formula, symmetry, system, theory, remark, result
PdSe2, Pbca, +1% uniaxial strain along [100], PBEsol, -, longest Pd bond length in the first coordination shell 2.591 Å; mean strain normal to the load axis -0.439 %
NbSiAs, "P4/nmm, #129", "(110) in-plane biaxial strain of -3%, no out-of-plane cell relaxation", r²SCAN+rVV10, -, N(E) within ~0.2 eV of EF 0.167 states/eV per atom; total energy per atom referenced to zero strain 43.87 meV atom⁻¹; ⟨σ∥⟩ (tension positive) -15.47 GPa
TaV2C2, "C2/c, #15", -, MACE-MPA-0 (machine-learned potential), -, atomic volume 11 Å³ per atom
COS, R3m, -, r²SCAN+rVV10, -, atomic volume 20 Å³ per atom
Er2ScInO, P4/mmm, -, PBEsol, doubtful, atomic volume 20 Å³ per atom
Ga3BP4, "R3m, #160", -2% [0001] uniaxial strain, GW (G0W0@HSE06), -, calculated Eg (direct) 1.761 eV
Ca2CdZn3Te6, P3m1, -, r²SCAN+D4, -, orientationally averaged effective hole mass (harmonic average) 0.378 m_e
GaInAsP, "P-4m2, #115", -1.5% [001] uniaxial strain, HSE06, -, atomic volume 24 Å³ per atom
Sr2LuBiO6, C2/m, -, SevenNet-0 (machine-learned potential), without LO-TO splitting, highest phonon wavenumber at q = 0 (without LO–TO splitting) 647 cm⁻¹
MnBaGe, "P4/nmm, #129", pressurized to 1 GPa, SevenNet-l3i5 (machine-learned potential), doubtful: it relaxed to a cell whose proportions differ from the given one's by over 8%, min. optical phonon freq. at Γ (imag. as negative) 66.17 cm⁻¹
NiLaCa2, "P4mm, #99", -, PBEsol, -, min. optical phonon freq. at Γ (imag. as negative) 61.62 cm⁻¹; basal-plane ρe-ph at room temperature 40.81 uOhm cm; c-axis ρe-ph at room temperature 86.67 uOhm cm; λ 0.352; mean free path of electrons at room temperature 4.757 nm
Al4CaAs4Se, "R3m, #160", -, PBEsol, -, min. optical phonon freq. at Γ (imag. as negative) -27.84 cm⁻¹
In2CaGe2, "P-3m1, #164", -, PBEsol, -, N(E) within ~0.2 eV of EF 0.149 states/eV per atom; Hill-averaged shear modulus GH 27.56 GPa; VRH Young's modulus 69.81 GPa; second-order elastic constant C11 97.80 GPa; second-order elastic constant C12 38.10 GPa; second-order elastic constant C13 28.69 GPa
CuLiNaPS4, "I-4, #82", -, r2SCAN, -, atomic volume 20 Å³ per atom
Sn3As2S6, "P-3, #147", -, TM, -, formation energy -0.3 eV atom⁻¹
Zn2Hg2CdSe5, "R3m, #160", -, HISS+SOC, -, electron band mass 0.09 m_e